DFT results

1. amorphous InGaZnO4, Zn atom (bonded to 4 O and 1 H; to 5 O without the defect; 2.18 Å from the defect) at an O vacancy holding two H (charge 0; as two H on metals; the missing O was bonded to 1 In, 1 Ga and 1 Zn; nearest metals Ga at 1.9 Å, Zn at 2.3 Å, In at 2.5 Å, Ga at 2.8 Å and Ga at 3.1 Å): LAK on r2SCAN geometries (remark: such values missed their lab check; a learned potential made the glass; includes a lasting rearrangement of the glass) C_Q(⁶⁷Zn) -30.1 MHz
2. Ta(NH)Cl4* dissociation into TaCl4* + NH* on the nitrogen-terminated (10-11) surface of ε-TaN: rev-vdW-DF2 (remark: the barrier may be far too high, as the path may not begin at the reactant's lowest pose) d(Ta–N) at the transition state for the bond being cleaved 2.79 Å, magnitude of the TS imaginary frequency with the slab atoms held fixed 99 cm⁻¹, Bader charge on the adsorbate in the transition state (net) -1.19 e, zero-point vibrational energy correction to the forward reaction barrier 0.00 eV
3. Langmuir–Hinshelwood step acac(a) + N2H4(a) → Hacac(a) + NH2NH(a) over Ru(0001), Hacac: acetylacetone (enol), acac: acetylacetonate: non-spin-polarized r2SCAN+rVV10//rev-vdW-DF2 in VASP (remark: the same calculation in rev-vdW-DF2 missed its lab check; these minima needn't be the lowest) forward reaction barrier relative to the local minimum directly before the TS 0.452 eV, reverse activation energy relative to the adjacent product-side local minimum 0.041 eV
4. oxidation of the Ge–Si bond in the SiGe cluster model GeH2(SiH3)-SiH3 by H2O2 in aqueous solution, extra explicit H2O: 3, etchant: 1 mol/L, reaction type: multistep oxidation: DLPNO-CCSD(T)/CBS//B3LYP-D4 plus ωB97M-V/SMD solvation (remark: this method missed its lab check; the change with temperature is unreliable; ωB97M-V's barriers for Ge and SiGe are far above those from measured etch rates) common logarithm of the transition-state theory (TST) rate per bond per second in 1 molar etchant at 80 °C -8.6
5. Co at the Σ11 (332)[1-10] symmetric tilt grain boundary in fcc Cu, substituting for Cu 2.7 Å from the boundary plane, one solute atom per 1.20 nm²: r2SCAN meta-GGA (remark: this method missed its lab check) segregation energy relative to a substitutional site in bulk Cu (negative = favorable segregation) 0.01 eV
6. atomic fluorine adsorbed as a layer on Al/Ni-terminated NiAl(110), slab area 0.94 × 10⁻¹⁴ cm² per cell: r2SCAN+rVV10//rev-vdW-DF2 (remark: not checked against measurements; the surface itself rearranges; at best metastable in rev-vdW-DF2) adlayer formation energy per adsorbate at 12.8/nm², with gas-phase F2 as the reference state -4.04 eV
7. isolated slab with 6 metal-atom layers built from bulk ferroelectric Pca21 ZrO2 in the (001) orientation, polar axis c, each side gains 1 HCl for every 27 Å² cell, face names follow the film's polarization when cut: LDA on r2SCAN+rVV10 geometries (remark: not checked against measurements; the film left that phase as it relaxed, and what it became depends on the search; sensitive to the arrangement of H) vacuum level of the positively polarized surface relative to the negatively polarized surface -0.25 eV
8. gas-phase dissociative electron attachment e⁻ + TaCl4(OEt) → TaCl3(OEt) + Cl⁻: PBE0-D3(BJ)//ωB97X-D3(BJ) (remark: not checked against measurements) thermodynamic threshold (T = 0 K) 0.38 eV
9. amorphous Al2O3 surface at a coverage of 7.2 F atoms per nm², O atom (bonded to 2 H, and to Al of the surface; donating an H bond to F) of intact adsorbed H2O, surface coverage 0.90 nm⁻²: PBEsol ΔSCF on r2SCAN+rVV10 geometries (remark: not checked against measurements; one small patch, and a learned potential made the glass; the surface is metastable, as it has a lower form; a bond of the surface opens) O 1s binding energy shift relative to O bonded to 2 H in gas-phase H2O 1.67 eV
10. polar orthorhombic (Pca21) Hf0.5Zr0.5O2 with Y on 12.5% of the cation sites, Ge on 6.25% of the cation sites and compensating vacancies on 3.12% of the O sites, stress-free, one quasi-random Hf13Zr13Y4Ge2O62 cell: r2SCAN+rVV10 (remark: not checked against measurements) ε∞ (mean) 4.67
11. wurtzite AlN with Mg on 8.33% of the cation sites and Zr on 8.33% of the cation sites, (0001) film at -2% biaxial strain, one quasi-random Al40Mg4Zr4N48 cell: DFT (PBEsol) (remark: not checked against measurements) lattice constant a 3.119 Å, c 5.085 Å
12. bulk crystalline ZnF2 (P42/mnm), etch reaction ZnF2(s) + 2 C2H6(g) → Zn(C2H5)2(g) + 2 HF(g): ωB97M-V//r2SCAN+rVV10 (remark: only r2SCAN+rVV10 has a lab check's verdict) energy change of the overall reaction per etched atom 4.69 eV
13. gas-phase dissociative electron attachment e⁻ + AlMe2(nPr) → AlMe2⁻ + nPr: B2GP-PLYP-D3(BJ)//ωB97X-D3(BJ) (remark: not checked against measurements) thermodynamic threshold (T = 0 K) 2.44 eV
14. B-Ta2O5, nitrogen in an interstitial position: r2SCAN meta-GGA (remark: the spin is unsure; a lower state may be missing; this charge state isn't settled) μ_N in the PAW sphere at defect charge state q = 0 0.35 μB
15. the reaction WOCl4* → WCl4* + O* on W(110): rev-vdW-DF2 (remark: this method puts whole depositions too far uphill) reaction energy for separately adsorbed reactants and products -1.08 eV
16. Rb–In pair (neutral atoms, isolated), lowest state found, E(AB) − E(A) − E(B): scalar-relativistic MP2 (remark: not checked against measurements) pair potential V(r) at r = 1.5 Å 32.62 eV, pair potential V(r) at r = 1.6 Å 23.13 eV, pair potential V(r) at r = 1.8 Å 11.89 eV, pair potential V(r) at r = 2 Å 6.228 eV, pair potential V(r) at r = 2.2 Å 3.226 eV, pair potential V(r) at r = 2.4 Å 1.579 eV